Compound, System, Functional, Remark, Result
isolated neutral Kr–Tl atom pair, "lowest-energy state found, zero impact parameter, as a function of c.m. collision energy", scalar-relativistic CCSD(T), not checked against measurements, minimum internuclear distance at a collision energy of 300 eV 0.971 Å; minimum internuclear distance at a collision energy of 1000 eV 0.718 Å; minimum internuclear distance at a collision energy of 3000 eV 0.522 Å
isolated neutral Na–Ru atom pair, "lowest-energy state found, zero impact parameter, as a function of c.m. collision energy", scalar-relativistic CCSD(T), not checked against measurements, minimum internuclear distance at a collision energy of 1 eV 1.926 Å; minimum internuclear distance at a collision energy of 3 eV 1.755 Å; minimum internuclear distance at a collision energy of 10 eV 1.482 Å; minimum internuclear distance at a collision energy of 30 eV 1.232 Å; minimum internuclear distance at a collision energy of 100 eV 0.956 Å; minimum internuclear distance at a collision energy of 300 eV 0.708 Å